As2TbY in P4/mmm
functional: r²SCAN+rVV10
remark: 4f moments left out
magnetic moment: 0.00 μB per atom

As2MgO6 in P-31m
functional: r²SCAN+rVV10
magnetic moment: 0.00 μB per atom

KSe2Tl in I4/mcm
functional: HSE
magnetic moment: 0.00 μB per atom

Ga2O12Se4Sr in P-1
functional: r²SCAN
magnetic moment: 0.00 μB per atom

Al10Ca3HgTe20Zn2 in P1
functional: r²SCAN
magnetic moment: 0.00 μB per atom

AsCs7Te2 in Cm
functional: r²SCAN+rVV10
magnetic moment: 0.00 μB per atom

B3Nb2Sb in Cmmm
functional: r²SCAN
magnetic moment: 0.00 μB per atom

Li2HgGeO4 in Pmn21
functional: r²SCAN
magnetic moment: 0.00 μB per atom

K2LiTe in R3m
functional: r²SCAN+rVV10
magnetic moment: 0.00 μB per atom

La3MgAl8 in P-4m2
functional: r²SCAN
magnetic moment: 0.00 μB per atom

InGa3Se5 in P3m1
functional: r²SCAN+rVV10
magnetic moment: 0.00 μB per atom

Al4Co9Fe3 in Pm-3m
functional: r²SCAN
magnetic moment: 1.31 μB per atom

CoFeGeSiTaW in Pmm2
functional: r²SCAN
magnetic moment: 0.00 μB per atom

AlCsLiNaO3 in Ama2
functional: PBE0
magnetic moment: 0.00 μB per atom

As2O11Ti3 in C2/c
functional: HSE
magnetic moment: 0.00 μB per atom

CoLiO7P2 in C2
functional: r²SCAN+U
magnetic moment: 0.00 μB per atom

CuCrO4 in P-1
functional: r²SCAN+U+rVV10
magnetic moment: 0.00 μB per atom

LaNiTh2 in Pnma
functional: r²SCAN+rVV10
magnetic moment: 0.00 μB per atom

Al3NiO12TiY3 in Ia-3
functional: r²SCAN
remark: the magnetic order is undecided
magnetic moment: 0.10 μB per atom

RhCu12Ga3 in P4/mmm
functional: r²SCAN
magnetic moment: 0.00 μB per atom

SbScSi5Zr3 in Cmcm
functional: r²SCAN
magnetic moment: 0.00 μB per atom

W4CoB4 in C2/m
functional: r²SCAN
magnetic moment: 0.00 μB per atom

Bi12MoSb11Te36 in P1
functional: r²SCAN+rVV10
magnetic moment: 0.00 μB per atom

NaCa15Y31GeO64 in R3m
functional: r²SCAN
magnetic moment: 0.00 μB per atom

AuORb in I4/mmm
functional: r²SCAN
magnetic moment: 0.00 μB per atom

Nb2PbS4Sn in P-3m1
functional: r²SCAN+rVV10
magnetic moment: 0.00 μB per atom

B4C2CaTh in R-3m
functional: r²SCAN
magnetic moment: 0.00 μB per atom

C3Hf2N2TiZr2 in C2/m
functional: r²SCAN
magnetic moment: 0.00 μB per atom

Ba2CuTeO6 in I4/mmm
functional: r²SCAN+U
magnetic moment: 0.00 μB per atom

AsS3 in C2
functional: r²SCAN+rVV10
magnetic moment: 0.00 μB per atom

CoIrPd8 in Cmmm
functional: r²SCAN
magnetic moment: 0.48 μB per atom

HfMgN4Zr2 in P63/mmc
functional: r²SCAN
magnetic moment: 0.00 μB per atom